Computed values

According to r²SCAN+rVV10, CaRe3(OH)3S4·3H2O in P-3 has a shortest O–H bond length of 0.97 Å, a shortest Re–O bond length of 2.10 Å, a shortest H–S bond length of 2.21 Å, a shortest Ca–O bond length of 2.33 Å and a shortest Re–S bond length of 2.40 Å.
According to r2SCAN, KIO4 in I41/a has a shortest I–O bond length of 1.78 Å and a shortest K–O bond length of 2.78 Å.
According to r2SCAN, Ce2UN3 in Immm has a shortest U–N bond length of 2.35 Å and a shortest Ce–N bond length of 2.51 Å.
At the r²SCAN+rVV10 level, Y4Sb2PS in P2/m shows a shortest Y–P bond length of 2.84 Å, a shortest Y–S bond length of 2.88 Å and a shortest Y–Sb bond length of 3.01 Å.
At the r2SCAN level, SrMg3TiN4 in Cm shows a shortest Ti–N bond length of 1.89 Å, a shortest Mg–N bond length of 2.01 Å and a shortest Sr–N bond length of 2.70 Å.
At the r2SCAN level, LaNiAuAl2 in P4/nmm shows a shortest Ni–Al bond length of 2.42 Å, a shortest Au–Al bond length of 2.61 Å and a shortest La–Ni bond length of 3.23 Å.
At the r2SCAN level, LaScAu4Al2 in R-3m shows a shortest Au–Al bond length of 2.71 Å, a shortest Sc–Au bond length of 2.78 Å and a shortest La–Au bond length of 3.15 Å.
At the r2SCAN level, Sc3MoRu4 in P4/mmm shows a shortest Mo–Ru bond length of 2.67 Å and a shortest Sc–Ru bond length of 2.70 Å.
According to r2SCAN, Li2MnVSe4 in P2/m has a shortest V–Se bond length of 2.57 Å, a shortest Mn–Se bond length of 2.58 Å and a shortest Li–Se bond length of 2.73 Å.
At the r²SCAN+rVV10 level, C16H14Br2CuN2O4 in C2/c shows a shortest Cu–O bond length of 1.92 Å.
According to r²SCAN+U, CoGa2IrO8 in Cmmm has a shortest Co–O bond length of 1.82 Å, a shortest Ir–O bond length of 1.88 Å and a shortest Ga–O bond length of 1.92 Å.
According to r2SCAN, CaGaTeO5 in C2/c has a shortest Ga–O bond length of 1.84 Å, a shortest Te–O bond length of 2.00 Å and a shortest Ca–O bond length of 2.38 Å.
At the r²SCAN+rVV10 level, Cs2SrCaBi2 in P-4m2 shows a shortest Ca–Bi bond length of 3.31 Å, a shortest Sr–Bi bond length of 3.31 Å and a shortest Cs–Bi bond length of 3.90 Å.
According to r2SCAN, La2Cu in I4/mmm has a shortest La–Cu bond length of 3.15 Å.
According to r2SCAN, Y10RuIn3 in P63/mmc has a shortest Y–Ru bond length of 2.77 Å and a shortest Y–In bond length of 3.14 Å.
According to r²SCAN+rVV10, Fr2ReBr6 in Fm-3m has a shortest Re–Br bond length of 2.53 Å and a shortest Fr–Br bond length of 3.81 Å.
According to r²SCAN+rVV10, C18H16AuCl2N2P in P-1 has a shortest N–H bond length of 1.03 Å, a shortest H–C bond length of 1.08 Å, a shortest N–C bond length of 1.33 Å, a nearest-neighbour spacing d(C–C) of 1.38 Å, a shortest C–Cl bond length of 1.74 Å and a shortest C–P bond length of 1.80 Å.
According to r2SCAN, ZrH2Se in R3m has a shortest Zr–H bond length of 2.05 Å, a nearest-neighbour spacing d(H–H) of 2.08 Å and a shortest H–Se bond length of 2.57 Å.
According to r2SCAN, CoHf6N4 in Cmcm has a shortest Hf–N bond length of 2.24 Å and a shortest Co–Hf bond length of 2.54 Å.
At the r2SCAN level, Y12Cu6Bi in Im-3 shows a nearest-neighbour spacing d(Cu–Cu) of 2.41 Å, a shortest Y–Cu bond length of 2.70 Å and a shortest Y–Bi bond length of 3.57 Å.
According to r2SCAN, Sr2CuZn7 in P-4m2 has a shortest Cu–Zn bond length of 2.50 Å, a nearest-neighbour spacing d(Zn–Zn) of 2.50 Å and a shortest Sr–Cu bond length of 3.35 Å.
At the r2SCAN level, Ba2RhAgIn6 in P-3m1 shows a shortest Rh–In bond length of 2.66 Å, a shortest Ag–In bond length of 2.87 Å and a shortest Ba–In bond length of 3.55 Å.
At the r²SCAN+U+rVV10 level, Fr3MoCl6 in P-31c shows a shortest Mo–Cl bond length of 2.49 Å and a shortest Fr–Cl bond length of 3.44 Å.
According to r2SCAN, Ta2Ir2SnGe in Pm has a shortest Ta–Ir bond length of 2.56 Å, a shortest Ir–Ge bond length of 2.58 Å and a shortest Ir–Sn bond length of 2.64 Å.